First-principles data

amorphous InGaZnO4 of low density (5.53 g/cm³), O atom (of a hydroxyl; neighbours Ga at 1.91 Å (which has 4 O), In at 2.08 Å (5 O); H at 0.989 Å; 0.99 Å from the defect) at interstitial H (charge +1; as a hydroxyl; nearest metals Ga at 2.4 Å, Ga at 2.5 Å, In at 2.7 Å, Ga at 2.8 Å and In at 3.5 Å)
functional: HSE06 ΔSCF on r²SCAN geometries
remark: a learned potential made the glass; without the cell's charged background, about 0.2 eV higher per unit of positive charge
E_B(O 1s) − ⟨E_B(O 1s, defect-free film)⟩: 1.71 eV